Simulation summary

Calculations on tetragonal CaWO4 (I41/a) with mBEEF yield a calculated band gap of 4.56 eV. With SevenNet-l3i5 (machine-learned potential), we obtain for hexagonal IrPdGe (P-62m) a shear modulus (Hill average) of 32.72 GPa, a Young's modulus (Hill average) of 92.52 GPa, an elastic constant C11 of 233.6 GPa, an elastic constant C12 of 172.5 GPa, an elastic constant C13 of 154.4 GPa and an elastic constant C33 of 197.4 GPa. With SOGGA11, we obtain for orthorhombic Ba2SrS3 (Immm) (remark: doubtful) a mean electron mass of 0.48 m_e. With MACE-MPA-0 (machine-learned potential), we obtain for cubic Mn3GaN (Pm-3m) an energy of formation of -0.37 eV/atom. With HSE06, we obtain for orthorhombic PtAu5 (Cmmm) a volume of 17.1 Å³/atom. With HSE06, we obtain for tetragonal Pd5Ag4 (I4/mmm) a density of states within about 0.4 eV of the Fermi level of 0.373 states/eV per atom. With SevenNet-l3i5 (machine-learned potential), we obtain for orthorhombic SrScInO4 (Cmc21) a transverse speed of sound in a polycrystal of 3.334 km/s and an elastic Debye temperature of 465.5 K. Calculations on Au4ZnGe2 (P4/mmm) with r2SCAN yield a volume of 18.1 Å³/atom. With HSE06, we obtain for rhombohedral KRhSe2 (R-3m) a calculated band gap of 1.79 eV. With EAM (force field), we obtain for monoclinic Pd4Ag (C2/m) a volume of 15.1 Å³/atom. With r2SCAN, we obtain for orthorhombic KInH2 (Cmcm) (remark: doubtful) a hole mass (harmonic mean over directions) of 0.324 m_e. With SevenNet-0+D3(BJ) (machine-learned potential), we obtain for cubic Rb2CaMgF6 (Fm-3m) a shear modulus (Hill average) of 34.18 GPa, a Young's modulus (Hill average) of 85.65 GPa, an elastic constant C11 of 114.4 GPa, an elastic constant C12 of 29.40 GPa, an elastic constant C44 of 29.54 GPa and a Poisson's ratio (Hill average) of 0.253. Calculations on Ti2VC3 (P-3m1) with PBEsol+DMFT yield a largest lasting moment of a d shell in the paramagnet of 0.134 μB, a largest instantaneous moment of a d shell of 1.714 μB and a mass enhancement of the quasiparticles of 1.127. Calculations on cubic Co4HfV3 (Im-3m) with PBEsol+SOC yield a calculated band gap of 0.00 eV. Calculations on triclinic ZnCrP2O7 (P1) with PBEsol (remark: without LO-TO splitting) yield a top optical phonon of 1123 cm-1. With HSE06, we obtain for monoclinic MgZnSeTe (Cc) a calculated band gap of 2.72 eV. Calculations on hexagonal RbZnSb (P63/mmc) (on the lattice of KZnSb) with HSE06 yield a calculated smallest direct gap of 1.333 eV. With LDA, we obtain for orthorhombic MgRhZn (Amm2) a density of states within about 0.2 eV of the Fermi level of 0.259 states/eV per atom. With r2SCAN, we obtain for GeSi2 (I-4m2) (-3% biaxial strain in the (001) plane) a lowest optical phonon at the zone centre (negative if imaginary) of 102.1 cm⁻¹, a mean lattice thermal conductivity at 300 K of 83.05 W/(m K), a lattice thermal conductivity across the c axis at 300 K of 86.80 W/(m K) and a mean lattice thermal conductivity at 300 K with a single isotope of each element of 94.92 W/(m K). With HSE06, we obtain for tetragonal Ru2SiP (P4/mmm) (remark: doubtful: it includes the strain energy of another functional's geometry) an energy of formation of -0.54 eV/atom. With r2SCAN, we obtain for trigonal CsNaSeF6 (P312) a lowest optical phonon at the zone centre (negative if imaginary) of 43.22 cm⁻¹, a mean electronic relative permittivity of 2.082, a long-wavelength refractive index (mean over directions) of 1.443 and a birefringence (extraordinary less ordinary index) of -0.004. With HSE06, we obtain for tetragonal ordered Ga0.5Al0.5N (P4/nmm) (+0.8% biaxial strain in the (001) plane) a calculated smallest direct gap of 3.469 eV. Calculations on tetragonal ScSnTe (P4/nmm) (at 1 GPa) with r²SCAN-L yield a volume of 24.9 Å³/atom. Calculations on rhombohedral Sr2BiSbO6 (R-3) with HISS (remark: without LO-TO splitting) yield a top optical phonon of 741 cm-1. Calculations on rhombohedral ordered Sc0.5Ga0.5N (R-3m) (+2.4% uniaxial strain along [11-20]) with GW (G₀W₀@HSE06) yield a calculated smallest direct gap of 4.230 eV. Calculations on tetragonal Mg2GeO4 (I-42d) with PBEsol yield a static permittivity of 9.9. When unstrained ZrS3 (ZrSe3 type, P21/m) is measured, the smallest direct gap is 2.57 eV (single crystal, E perpendicular to b, optical absorption). With rVV10, we obtain for ZrS3 (P21/m) (-2% uniaxial strain along [100]) a calculated smallest direct gap of 1.227 eV. With r²SCAN+SOC, we obtain for monoclinic ordered NbGe0.75Sn0.25 (Pm) a density of states within about 0.2 eV of the Fermi level of 0.613 states/eV per atom. Calculations on TaSi2 (Cmcm) with r²SCAN+SOC yield a density of states within about 0.2 eV of the Fermi level of 0.366 states/eV per atom. Calculations on orthorhombic Zr2Ag (Immm) with MS-PBEl yield a calculated band gap of 0.00 eV. Calculations on tetragonal Ti2ZnSn (I4/mmm) with HSE06 yield an elastic Debye temperature of 419.5 K. With vdW-DF-cx, we obtain for Hf2SnS2Se4 (P3m1) (+1% uniaxial strain along [11-20]) a calculated band gap of 0.30 eV.